Simulation summary

BaZnF4(010) covered by Hf3Si2(110) by r2SCAN+rVV10 (remark: this method failed a lab check: work of separation) → work of interfacial separation 1.33 J/m2
Pt(111) covered by HfIr3(111) by r2SCAN+rVV10 → work of interfacial separation 5.26 J/m2, closest atomic contact across the interface 2.72 Å, Φ(HfIr3) − Φ(Pt) -0.946 eV
I41/amd WB(001) on P-1 In4Sn3O12(01-1) by r2SCAN+rVV10 → closest atomic contact across the interface 1.39 Å, potential step due to the interface dipole -0.801 eV
Ag3AsS4(110) covered by NbSe2(0001) by r2SCAN+rVV10 (remark: this method failed a lab check: work of separation) → work of interfacial separation 0.291 J/m2
orthorhombic tricobalt carbide in Pnma, orthorhombic by r2SCAN, for its lowest face → γs 1.98 J/m2, work function 5.06 eV
C2/c ZnSiO3(110) on R-3m RbSmO2(0001) by r2SCAN+rVV10 → work of interfacial separation 0.270 J/m2, closest atomic contact across the interface 2.91 Å, potential step due to the interface dipole 2.23 eV
Pt(001) on ZrO2(001) (baddeleyite structure) by r2SCAN+rVV10 → interface distance d_int 1.51 Å
monoclinic BiVO4(11-1) covered by CaMg2As2(10-11), coincidence cell 2 by r2SCAN+rVV10 → work of interfacial separation 0.796 J/m2, closest atomic contact across the interface 1.98 Å, potential step due to the interface dipole -0.0492 eV
SnTe(111) covered by ZnGeO3(0001) by r2SCAN+rVV10 → work of interfacial separation 0.414 J/m2, closest atomic contact across the interface 2.46 Å, potential step due to the interface dipole 0.340 eV
Na3AgO2(110)/CuGaSe2(101) by r2SCAN+rVV10 with HSE06 band edges → valence band offset of Na3AgO2 with respect to CuGaSe2 -0.690 eV, conduction band offset of Na3AgO2 with respect to CuGaSe2 0.241 eV
t-ZrO2(100) covered by ZrSe3(001), coincidence cell 2 by r2SCAN+rVV10 → work of interfacial separation 0.573 J/m2, closest atomic contact across the interface 3.04 Å, potential step due to the interface dipole -0.674 eV
Mo3Si–AlP(001) interface by r2SCAN meta-GGA → interfacial energy γ 1.95 J/m2
Zn3P2(001) covered by BaZrO3(100) by r2SCAN+rVV10 → work of interfacial separation 0.990 J/m2, closest atomic contact across the interface 1.94 Å, potential step due to the interface dipole -2.32 eV
hexagonal MoS2(0001) covered by SrMg2Sb2(0001) by r2SCAN+rVV10 → work of interfacial separation 0.424 J/m2, closest atomic contact across the interface 2.77 Å, potential step due to the interface dipole -0.377 eV
CoPt(001) covered by Hf5Te4(110) by r2SCAN+rVV10 → work of interfacial separation 2.36 J/m2, closest atomic contact across the interface 2.57 Å, Φ(Hf5Te4) − Φ(CoPt) -1.71 eV
Y3InO6 in R-3 by G0W0 from r2SCAN → calculated Eg,dir − Eg (G0W0, no excitonic effects) 0.17 eV